InGaZnO4 in the amorphous state, In atom (with a share of the trapped electrons; neighbours O at 2.15, 2.25, 2.29 and 2.31 Å; nearest metal Zn at 2.88 Å; 2.98 Å from the defect) at interstitial H (charge -1; as a hydroxyl; nearest metals Zn at 2.3 Å, Ga at 2.3 Å, Ga at 2.5 Å, Ga at 2.6 Å and Zn at 2.9 Å) by LAK ΔSCF on r²SCAN geometries (remark: not checked against measurements; a learned potential made the glass; it may ionize in a larger cell; metals trap two of the electrons, and in HSE06 such forms are almost never as stable as charge +1; without the cell's charged background, about 0.2 eV higher per unit of positive charge) → core-level In 3d binding-energy shift (relative to its element's mean in the defect-free film) -0.92 eV